clean 2×1-reconstructed Si(001) surface, band of the antisymmetric Ge-H stretch of GeH3 bonded to Ge (2 modes per cell) at the reacting site after the step GeH4(g) → GeH3* + H* (at neighbouring atoms of two dimers in one row (bare Ge and bare Ge)), in-plane cell area of 2.4 nm² | DFT (PBEsol) (remark: the product may have lower forms) | harmonic band position averaged over modes with intensities as weights: 2102 cm^-1
α-quartz silica, phosphorus on the silicon site neighboring boron on the silicon site (P_Si–B_Si), charge 0, C1 symmetry, local vibrational mode: the 3rd highest of 6, mainly a stretch of O-P | HSE06 at r2SCAN's lattice (remark: its lab check passed, but had no case like this) | ν_harm: 1321 cm^-1